First-principles data

Within r2SCAN+rVV10, a slab model of the orthorhombic Pca21 Hf0.5Zr0.5O2 (110) surface (free-standing, 8 cation layers) (polar axis [001], Hf planes alternating with Zr planes, NH-for-O substitution at a coverage of 3 per 37 Å² on each surface) (remark: not checked against measurements) is found to have a mean nearest-neighbor cation–anion distance in cation layer 1 from the surface (two-face average) of 2.093 Å, a mean nearest-neighbor cation–anion distance in cation layer 2 from the surface (two-face average) of 2.133 Å, a mean nearest-neighbor cation–anion distance in cation layer 3 from the surface (two-face average) of 2.149 Å and a mean nearest-neighbor cation–anion distance in cation layer 4 from the surface (two-face average) of 2.130 Å.

a vacuum-separated HfO2 (112) slab containing 8 cation planes and constructed from the tetragonal structure (space group P42/nmc) (indices referred to a 3.6 × 3.6 × 5.2 Å cell, 1 O adsorbed as peroxide per 36 Å² surface cell on each side) was studied in r2SCAN+rVV10 (remark: not checked against measurements), where its average bond distance in metal layer 1 counting from the face with the higher vacuum energy equals 2.095 Å, its average bond distance in metal layer 2 counting from the face with the higher vacuum energy equals 2.102 Å, its average bond distance in metal layer 3 counting from the face with the higher vacuum energy equals 2.159 Å, its average bond distance in metal layer 4 counting from the face with the higher vacuum energy equals 2.126 Å, its average bond distance in metal layer 5 counting from the face with the higher vacuum energy equals 2.101 Å and its average bond distance in metal layer 6 counting from the face with the higher vacuum energy equals 2.170 Å.

Within r2SCAN+rVV10, a slab model of the orthorhombic Pca21 ZrO2 (001) surface (free-standing, 6 cation layers) (polar axis ∥ c, 1×2 cell (53 Å²), OH⁻ adsorption on the (+) face and H⁺ adsorption on the (−) face, 1 each per cell) (remark: not checked against measurements) is found to have a bond length averaged over cation layer 1 counting inward from the face toward which the polarization points of 2.088 Å, a bond length averaged over cation layer 2 counting inward from the face toward which the polarization points of 2.143 Å, a bond length averaged over cation layer 3 counting inward from the face toward which the polarization points of 2.137 Å, a bond length averaged over cation layer 4 counting inward from the face toward which the polarization points of 2.155 Å, a bond length averaged over cation layer 5 counting inward from the face toward which the polarization points of 2.155 Å and a bond length averaged over cation layer 6 counting inward from the face toward which the polarization points of 2.073 Å.

Within r2SCAN+rVV10, free-standing rs-AlN(110) (bulk space group Fm-3m, thickness of 10 cation layers) (zero adsorbate coverage) (remark: not checked against measurements) is found to have a mean nearest-neighbor cation–anion distance in cation layer 1 from the surface (two-face average) of 1.957 Å, a mean nearest-neighbor cation–anion distance in cation layer 2 from the surface (two-face average) of 1.995 Å, a mean nearest-neighbor cation–anion distance in cation layer 3 from the surface (two-face average) of 2.016 Å, a mean nearest-neighbor cation–anion distance in cation layer 4 from the surface (two-face average) of 2.013 Å and a mean nearest-neighbor cation–anion distance in cation layer 5 from the surface (two-face average) of 2.015 Å.